Computed values

Calculations on bond scission in SiH$_{3}$CH$_{3}$* to give CH$_{3}$* and SiH$_{3}$* on Si-terminated CoSi$_{2}$(111) with a pre-existing Co adlayer of 5.4 atoms per nm² (1.12 nm² cell) with harmonic transition-state theory on rev-vdW-DF2 (remark: this method missed its lab check on clean surfaces' barriers; an adsorbed state may be short-lived; it may split as it lands; only an estimate, as no saddle converged) yield a log10 of the forward rate constant in s⁻¹ at 200 °C of 4.7, a log10 of the forward rate constant in s⁻¹ at 300 °C of 5.9 and a log10 of the forward rate constant in s⁻¹ at 400 °C of 6.8. Calculations on the reaction HCOOH* → HCOO* + H* on Mo(110) precovered with 1.7 C6H6 per nm² (1.75 nm² cell) with harmonic transition-state theory on r2SCAN+rVV10//rev-vdW-DF2 (remark: the same calculation in rev-vdW-DF2 missed its lab check on clean surfaces' barriers) yield a log10 of the forward rate constant in s⁻¹ at 200 °C of 9.3, a log10 of the forward rate constant in s⁻¹ at 300 °C of 10.0, a log10 of the forward rate constant in s⁻¹ at 400 °C of 10.5 and a log10 of the reverse rate constant in s⁻¹ at 300 °C, per site at unit coverages of -2.3. Calculations on the step Ir(C8H12)* + O* → Ir(cyclo-CCH$_{2}$CH$_{2}$CHCHCH$_{2}$CH$_{2}$CH)* + OH* on Ir(100) (cod: 1,5-cyclooctadiene) with harmonic transition-state theory on RPBE//rev-vdW-DF2 yield a lg(k$_{f}$/s⁻¹) at 200 °C, site-normalised, unit coverages of 1.2, a lg(k$_{f}$/s⁻¹) at 300 °C, site-normalised, unit coverages of 3.1, a lg(k$_{f}$/s⁻¹) at 400 °C, site-normalised, unit coverages of 4.5 and a log10 of the reverse rate constant in s⁻¹ at 300 °C, per site at unit coverages of 5.8. With harmonic transition-state theory on r2SCAN+rVV10//rev-vdW-DF2, we obtain for Ru(acac)3* → Ru(CH$_{3}$C(O)CHC(CH$_{2}$)O)(acac)2* + H* on acac-modified Ru(10$\bar{1}$5) (acac coverage 1.2 nm⁻²) (1.69 nm² cell, acac: acetylacetonate) (remark: the same calculation in rev-vdW-DF2 missed its lab check on clean surfaces' barriers; may be too fast, as any rise to the separated fragments isn't counted) a log10 of the forward rate constant in s⁻¹ at 200 °C of 10.9, a log10 of the forward rate constant in s⁻¹ at 300 °C of 11.2, a log10 of the forward rate constant in s⁻¹ at 400 °C of 11.4 and a decadic logarithm of the reactive sticking coefficient at 300 °C in the absence of blocking by the layer of 0.0. Calculations on Al(CH$_{3}$)$_{3}$I* + ZrI$_{3}$* → Al(CH$_{3}$)$_{2}$I* + Zr(CH$_{3}$)I$_{3}$* on the Al-terminated D023 ZrAl$_{3}$(110) surface with harmonic transition-state theory on rev-vdW-DF2 (remark: this method missed its lab check on barriers; an adsorbate has partly split; the saddle is only one stage's, and another may be higher; the barrier may be too low, as DFT didn't follow the whole path; DFT didn't follow the whole path) yield a lg(k$_{f}$/s⁻¹) at 200 °C, site-normalised, unit coverages of 7.3, a lg(k$_{f}$/s⁻¹) at 300 °C, site-normalised, unit coverages of 8.0 and a lg(k$_{f}$/s⁻¹) at 400 °C, site-normalised, unit coverages of 8.4. With harmonic transition-state theory on r2SCAN+rVV10//rev-vdW-DF2, we obtain for the reaction CoCp2* → Co(cyclo[CCHCHCHCH])(Cp)* + H* on Co/Si-terminated CoSi(100) precovered with 1.9 (Cp) per nm² (1.56 nm² cell) (remark: the same calculation in rev-vdW-DF2 missed its lab check on clean surfaces' barriers; the energy of spin polarization is rev-vdW-DF2's; the slab's lower magnetic state isn't used; may be too fast, as any rise to the separated fragments isn't counted) a log10 of the forward rate constant in s⁻¹ at 200 °C of 12.2, a log10 of the forward rate constant in s⁻¹ at 300 °C of 12.3 and a log10 of the forward rate constant in s⁻¹ at 400 °C of 12.3. With harmonic transition-state theory on RPBE//rev-vdW-DF2, we obtain for SiH$_{3}$CH$_{3}$* splitting into CH$_{3}$* and SiH$_{3}$* on the (111) facet of C54-TiSi$_{2}$, Si-terminated, with 4.4 CH$_{3}$CH(CH$_{3}$)O per nm² preadsorbed (1.36 nm² cell) (remark: the surface itself rearranges; the layer rearranges into a lower form than its reference; an adsorbed state may be short-lived; the layer has a lower arrangement that the search missed; counts from the reactant's rearranged layer; the top may be too high, as its layer is in a higher form than the reactant's; the search may have missed a lower arrangement of the layer; the reactant is unbound in this method, so this means little) a log10 of the forward rate constant in s⁻¹ at 200 °C of -17.1, a log10 of the forward rate constant in s⁻¹ at 300 °C of -12.6 and a log10 of the forward rate constant in s⁻¹ at 400 °C of -9.4. With harmonic transition-state theory on r2SCAN+rVV10//rev-vdW-DF2, we obtain for the elementary step CH$_{2}$C* → CHC* + H* on the Al/Cu-terminated θ-CuAl$_{2}$(101) surface (remark: the same calculation in rev-vdW-DF2 missed its lab check on barriers; the surface itself rearranges) a log10 of the forward rate constant in s⁻¹ at 200 °C of 1.9, a log10 of the forward rate constant in s⁻¹ at 300 °C of 3.9 and a log10 of the forward rate constant in s⁻¹ at 400 °C of 5.2. Calculations on SiFCH3(ads) → SiCH3(ads) + F(ads) on HfSi(210) (Si termination, b < c < a setting) with harmonic transition-state theory on RPBE//rev-vdW-DF2 yield a log10 of the forward rate constant in s⁻¹ at 200 °C of 11.7, a log10 of the forward rate constant in s⁻¹ at 300 °C of 11.9, a log10 of the forward rate constant in s⁻¹ at 400 °C of 12.1 and a log10 of the reverse rate constant in s⁻¹ at 300 °C, per site at unit coverages of 11.3. With harmonic transition-state theory on RPBE//rev-vdW-DF2, we obtain for Al(CH3)2Cl* + RuCl2(CO)3* → Al(CH3)2Cl2* + RuCl(CO)3* on RuAl(110) (Al/Ru termination) (remark: a lower minimum lies just before the saddle; only an estimate, as no saddle converged; further bonds break past the saddle) a lg(k$_{f}$/s⁻¹) at 200 °C, site-normalised, unit coverages of 9.8, a lg(k$_{f}$/s⁻¹) at 300 °C, site-normalised, unit coverages of 10.1 and a lg(k$_{f}$/s⁻¹) at 400 °C, site-normalised, unit coverages of 10.4. Calculations on dissociation of adsorbed Rh(acac)(CO)$_{2}$ into Rh(acac)(CO)* and CO* on rhodium(111) bearing a C$_{2}$H$_{5}$ precoverage of 5.1 nm⁻² (1.57 nm² cell, acac: acetylacetonate) with harmonic transition-state theory on optB88-vdW//rev-vdW-DF2 (remark: the same calculation in rev-vdW-DF2 missed its lab check on clean surfaces' barriers; may be too fast, as any rise to the separated fragments isn't counted) yield a log10 of the forward rate constant in s⁻¹ at 200 °C of 10.1, a log10 of the forward rate constant in s⁻¹ at 300 °C of 10.6, a log10 of the forward rate constant in s⁻¹ at 400 °C of 11.0 and a decadic logarithm of the reactive sticking coefficient at 300 °C in the absence of blocking by the layer of 0.0. Calculations on Si$_{3}$H$_{8}$* + I* → SiH$_{3}$SiH$_{2}$SiH$_{2}$* + HI* over the Mo/Si-terminated (110) face of tetragonal MoSi$_{2}$ with harmonic transition-state theory on RPBE//rev-vdW-DF2 (remark: an adsorbate has partly split) yield a lg(k$_{f}$/s⁻¹) at 200 °C, site-normalised, unit coverages of 1.1, a lg(k$_{f}$/s⁻¹) at 300 °C, site-normalised, unit coverages of 3.2 and a lg(k$_{f}$/s⁻¹) at 400 °C, site-normalised, unit coverages of 4.7.